First-principles data

V4B3C2 (Cmcm) was studied in DFT-PBE, where its density equals 5.55 g/cc, its E_hull (compound itself excluded from the hull) equals 29 meV atom⁻¹, its cohesive energy Ec equals 6.88 eV atom⁻¹ and its D(EF) equals 0.32 per eV per atom.
RbFe2OF5 (I41md, no. 109) was studied in r²SCAN+U, where its density equals 3.75 g/cc.
Within DFT-r2SCAN, Lu3CdN (Pm-3m) is found to have a density of 10.62 g/cc, a cohesive energy Ec of 4.77 eV atom⁻¹ and a D(EF) of 0.14 per eV per atom.
LuMnFe2 (R3m, no. 160) was studied in DFT-r2SCAN, where its density equals 9.16 g/cc, its E_hull (compound itself excluded from the hull) equals 101 meV atom⁻¹, its cohesive energy Ec equals 4.21 eV atom⁻¹ and its D(EF) equals 0.72 per eV per atom.
Na4Li11Nb5O20 (Pmn21, no. 31) was studied in DFT-HSE06, where its density equals 3.21 g/cc and its E_hull (compound itself excluded from the hull) equals 13 meV atom⁻¹.
NiGeAs2O6 (R3, no. 146) was studied in r²SCAN+rVV10, where its density equals 4.87 g/cc, its E_hull (compound itself excluded from the hull) equals 60 meV atom⁻¹ and its cohesive energy Ec equals 4.65 eV atom⁻¹.
CuN3 (I41/amd, no. 141) was studied in DFT-r2SCAN, where its density equals 3.48 g/cc, its E_hull (compound itself excluded from the hull) equals 615 meV atom⁻¹ and its cohesive energy Ec equals 3.96 eV atom⁻¹. When CuN3 (tetragonal, I41/a) is measured, the density is 3.26 g/cm³ (298 K).
Within DFT-r2SCAN, W5SiB2 (I4/mcm) is found to have a density of 15.96 g/cc, an E_hull (compound itself excluded from the hull) of -14 meV atom⁻¹, a cohesive energy Ec of 7.38 eV atom⁻¹ and a D(EF) of 0.48 per eV per atom.
Within DFT-PBE, Rb3Au7 (Cmmm, no. 65) is found to have a density of 9.48 g/cc, an E_hull (compound itself excluded from the hull) of -26 meV atom⁻¹, a cohesive energy Ec of 2.65 eV atom⁻¹ and a D(EF) of 0.23 per eV per atom.
Within DFT-r2SCAN, Ba2Cd3Bi4 (Cmce, no. 64) is found to have a density of 8.28 g/cc, an E_hull (compound itself excluded from the hull) of 14 meV atom⁻¹, a cohesive energy Ec of 2.41 eV atom⁻¹ and a D(EF) of 0.33 per eV per atom.
Within DFT-r2SCAN, RbSiF5 (R32) is found to have a density of 2.97 g/cc, an E_hull (compound itself excluded from the hull) of 48 meV atom⁻¹ and a cohesive energy Ec of 4.76 eV atom⁻¹.
Within optB86b-vdW, WSb2O6 (Fmm2, no. 42) is found to have a density of 6.93 g/cc. Experimentally, WSb2O6 (tungstibite, P21212) has a density of 6.9 g/cm³ (single crystal).
Within DFT-r2SCAN, Li5ON (P3m1, no. 156) is found to have a density of 1.79 g/cc, an E_hull (compound itself excluded from the hull) of 91 meV atom⁻¹ and a cohesive energy Ec of 3.23 eV atom⁻¹.
Within DFT-r2SCAN, NbMnRh2 (Fm-3m) is found to have a density of 9.74 g/cc, an E_hull (compound itself excluded from the hull) of -10 meV atom⁻¹, a cohesive energy Ec of 5.60 eV atom⁻¹ and a D(EF) of 0.79 per eV per atom.
KMgCoH6 (C2/m) was studied in DFT-PBE, where its density equals 1.72 g/cc and its cohesive energy Ec equals 2.54 eV atom⁻¹.
Within DFT-r2SCAN, hexagonal LiSrPO4 (P63, no. 173) is found to have a density of 3.47 g/cc, an E_hull (compound itself excluded from the hull) of 41 meV atom⁻¹ and a cohesive energy Ec of 5.49 eV atom⁻¹.
Within r²SCAN+rVV10, HgO (R-3c) is found to have a density of 9.77 g/cc, an E_hull (compound itself excluded from the hull) of 207 meV atom⁻¹ and a cohesive energy Ec of 2.04 eV atom⁻¹. Measurements on HgO (Pnma) find a cohesive energy of 401.32 kJ/mol, or 2.0797 eV per atom (enthalpy of atomisation at 298.15 K). Measurements on HgO (red, orthorhombic, Pnma) find a density of 11.1 g/cm³ (298 K).
Ga3VO7 (R3m) was studied in DFT-r2SCAN, where its density equals 4.73 g/cc, its E_hull (compound itself excluded from the hull) equals 22 meV atom⁻¹ and its cohesive energy Ec equals 5.21 eV atom⁻¹.
Within r²SCAN+U, Ba2FeZrO6 (Fm-3m) is found to have a density of 6.34 g/cc, an E_hull (compound itself excluded from the hull) of 48 meV atom⁻¹ and a D(EF) of 0.14 per eV per atom.
Within DFT-PBE, CaPt (P63/mmc, no. 194) is found to have a density of 7.91 g/cc, an E_hull (compound itself excluded from the hull) of -3 meV atom⁻¹, a cohesive energy Ec of 4.61 eV atom⁻¹ and a D(EF) of 0.33 per eV per atom.
FeGeN2 (Pna21, no. 33) was studied in DFT-r2SCAN, where its density equals 5.69 g/cc, its E_hull (compound itself excluded from the hull) equals 52 meV atom⁻¹ and its cohesive energy Ec equals 4.63 eV atom⁻¹.
Within DFT-PBEsol, Li4BaTe3 (P4/mmm, no. 123) is found to have a density of 4.46 g/cc.
RbNi2Zn4Sb2 (I4/mmm, no. 139) was studied in r²SCAN+rVV10, where its density equals 6.40 g/cc, its E_hull (compound itself excluded from the hull) equals 110 meV atom⁻¹, its cohesive energy Ec equals 2.76 eV atom⁻¹ and its D(EF) equals 0.38 per eV per atom.
Within r²SCAN+rVV10, rhombohedral BaTiO3 (R3m, no. 160) is found to have a density of 6.03 g/cc, an E_hull (compound itself excluded from the hull) of -49 meV atom⁻¹ and a cohesive energy Ec of 6.63 eV atom⁻¹. When BaTiO3 (phase not stated) is measured, the density is 6.02 g/cm³ (with 0.45 wt% Fe2O3).